First-principles data

- V$_{2}$Hf$_{2}$Si$_{3}$Ge in Pm: LDA (VWN) electronic DOS in a window of about ±0.2 eV centered on the Fermi energy 0.565 states/eV per atom
- AuO$_{2}$ in Fmmm, under biaxial strain of +3% in the (001) plane, other dimensions fixed: LDA electronic DOS in a window of about ±0.2 eV centered on the Fermi energy 0.920 states/eV per atom, average electron speed at the Fermi level 2.371 10⁵ m/s, elastic strain energy 19.35 meV atom⁻¹, average of the two in-plane principal stresses (tension taken as positive) 6.838 GPa
- Al$_{4}$WTi in F222: PBE electronic DOS in a window of about ±0.2 eV centered on the Fermi energy 0.874 states/eV per atom, spin polarization near the Fermi level 3.83 %, largest on-site spin moment 0.415 Bohr magnetons
- NbMoN2 in P3m1: PBE electronic DOS in a window of about ±0.2 eV centered on the Fermi energy 0.336 states/eV per atom
- Fe3Co3Pb2C2 in Pmmm, +1.5% biaxial strain in the (100) plane: optB86b-vdW electronic DOS in a window of about ±0.2 eV centered on the Fermi energy 1.011 states/eV per atom, spin polarization near the Fermi level -14.56 %, largest on-site spin moment 1.574 Bohr magnetons
- TiCo in Pm-3m, fixed CoFe cell: WC+SOC (remark: doubtful) electronic DOS in a window of about ±0.2 eV centered on the Fermi energy 1.223 states/eV per atom, largest on-site spin moment 0.000 Bohr magnetons
- NiPt$_{2}$RuSi$_{4}$ in Pm: LDA electronic DOS in a window of about ±0.2 eV centered on the Fermi energy 0.369 states/eV per atom
- NbTi$_{3}$C$_{4}$ in R-3m, fixed Zr$_{3}$NbC$_{4}$ cell: PBE electronic DOS in a window of about ±0.2 eV centered on the Fermi energy 0.311 states/eV per atom
- VHfO$_{4}$ in Cmmm, [001] axis strained uniaxially by +1.5%: PBEsol electronic DOS in a window of about ±0.2 eV centered on the Fermi energy 0.543 states/eV per atom, spin polarization near the Fermi level 99.99 %, largest on-site spin moment 1.018 Bohr magnetons, elastic strain energy 2.078 meV atom⁻¹, axial stress under uniaxial loading (tensile positive) 4.444 GPa
- Sr2MnCoO6 in P4/mmm, -2.4% biaxial strain in the (100) plane, other dimensions held: LDA electronic DOS in a window of about ±0.2 eV centered on the Fermi energy 0.670 states/eV per atom, spin polarization near the Fermi level 14.09 %, largest on-site spin moment 2.049 Bohr magnetons, elastic strain energy 18.35 meV atom⁻¹, average of the two in-plane principal stresses (tension taken as positive) -11.78 GPa
- Cu$_{3}$AgCo$_{4}$ in I4/mmm, [001] axis strained uniaxially by +1.6%: optB86b-vdW electronic DOS in a window of about ±0.2 eV centered on the Fermi energy 1.047 states/eV per atom, spin polarization near the Fermi level -71.43 %, largest on-site spin moment 1.711 Bohr magnetons
- SnWSe$_{4}$ in P3m1, fixed WSnS$_{4}$ cell: optB88-vdW electronic DOS in a window of about ±0.2 eV centered on the Fermi energy 0.220 states/eV per atom
- PtCo$_{2}$Ir in C2/m, under biaxial strain of +2% in the (001) plane, other dimensions fixed: PBE electronic DOS in a window of about ±0.2 eV centered on the Fermi energy 1.152 states/eV per atom, average electron speed at the Fermi level 3.179 10⁵ m/s, spin polarization near the Fermi level -45.92 %, largest on-site spin moment 1.944 Bohr magnetons
- Mn$_{3}$BN$_{3}$ in P4/mmm: PBEsol electronic DOS in a window of about ±0.2 eV centered on the Fermi energy 0.639 states/eV per atom, spin polarization near the Fermi level -11.15 %, largest on-site spin moment 2.788 Bohr magnetons
- Zr$_{3}$CN in R3c, +2.4% (0001) biaxial strain: LDA electronic DOS in a window of about ±0.2 eV centered on the Fermi energy 0.774 states/eV per atom, elastic strain energy 20.34 meV atom⁻¹, average of the two in-plane principal stresses (tension taken as positive) 9.213 GPa
- ReTaS$_{2}$Te$_{2}$ in P3m1, +0.75% (0001) biaxial strain: PBE electronic DOS in a window of about ±0.2 eV centered on the Fermi energy 0.839 states/eV per atom